ωB97M-V with measured sublimation enthalpies run on RhH(PF3)4(g) + 2 H2O2(g) → Rh(s) + 4 POF3(g) + (5/2) H2(g) (remark: this method missed its lab check) finished: reaction enthalpy at 298 K = -7.30 eV
ωB97M(2) with measured sublimation enthalpies run on reaction IrCl(CO)3(g) + 1/4 [AlH(CH3)2]2(g) → Ir(s) + 1/2 Al(CH3)Cl2(g) + 3 CO(g) + 1/2 CH4(g) (remark: the same calculation in ωB97M-V missed its lab check) finished: reaction enthalpy at 298 K = 0.54 eV